Calculated properties

gas-phase insertion pathway from CuCl + SiCl2 to Cu(SiCl3) by ωB97X-D3(BJ) -> Hirshfeld charge on Cu in the product 0.30 e, Hirshfeld charge on Si in the product 0.11 e